At the Boltzmann equation in r2SCAN+U level, CrHfSbO₆ [No. 30] (remark: without scattering by spins) shows a ratio of maximum to minimum directional lattice thermal conductivity at room temperature from the Boltzmann transport equation with r2SCAN+U of 1.67, a smallest principal value of the r2SCAN+U lattice thermal conductivity tensor at room temperature of 8.70 W/m-K and a κl,avg (300 K, phonon BTE, r2SCAN+U) of 12.00 W/m-K.

At the r2SCAN level, a (0 0 1)-oriented intermetallic LuGa₂Al surface [No. 63] shows a γ_surf of 1.23 J m-2.

At the HSEsol level, tin tantalum oxide (SnTa₂O₆) [No. 8] shows a magnetization M of 0.00 Bohr magnetons per atom.

At the HSE06 level, Sb₃BO₆ [No. 4] shows an atomic volume of 22.1 A^3/atom.

At the r2SCAN+rVV10 level, sodium aluminum antimonide (NaAlSb₄) [No. 62] shows a B0 of 27 GPa.

At the r2SCAN level, intermetallic MgRhIn [No. 189] shows a theoretical band-gap energy of 0.00 eV.

According to PBE0, alpha-CaSiO₃ [No. 15] has a theoretical Eg^dir of 7.27 eV, a ρ of 2.90 g cm⁻³ and an E_compound − E_competing phases of 19 meV per atom. Experimentally, CaSiO3 (phase not stated) has a density of 2.92 g/cm³.

At the r2SCANh level, Mg4Al2Te7 [C2] shows a theoretical band-gap energy of 3.20 eV.